Calculated properties

We ran vdW-DF2 on BF$_{3}$ on the bare molybdenum (110) surface (not dissociated, surface concentration 0.89E14 cm-2) and found that its minimum B-Mo distance between adsorbate B and surface Mo is 2.57 angstrom.